* Ga2AlB2As5 (R3m), (11-20) surface, 3.7 Å film: PET-OMAD-S (machine-learned potential) surface energy per unit area 0.47 J m-2
* CrLa2O6(001) slab (C2/c, monoclinic), 8.0 Å slab: DFT-r2SCAN surface energy per unit area 0.70 J m-2
* LaYO3 (P-6m2), As substituting for O, 1 in 18: r²SCAN+D3(BJ) total spin moment per cell 1 Bohr magnetons, maximum atom-resolved spin moment 0.506 Bohr magnetons
* WNbTa5 (Cm, monoclinic): PET-OMAD-S (machine-learned potential) average volume per atom 17.3 Å³/atom
* Zn4NiPtScLa (Amm2, orthorhombic): DFT-r2SCAN enthalpy of formation -0.52 eV/atom
* AlCu4(110) slab (I4/m, tetragonal), 12.2 Å slab: DFT-r2SCAN electron work function 4.28 eV
* CoNiTi4 (P4/mmm, tetragonal): SOGGA near-Fermi-level density of states (DOS, window half-width ≈ 0.4 eV) 0.945 states/eV per atom, spin polarisation near the Fermi level -0.94 %, maximum atom-resolved spin moment 0.449 Bohr magnetons
* L12 SnPt3, Lu atom occupying a Sn lattice site, substitution level 1/8: TM (remark: doubtful: it includes the strain energy of another functional's geometry) substitution energy E_sub -2.07 eV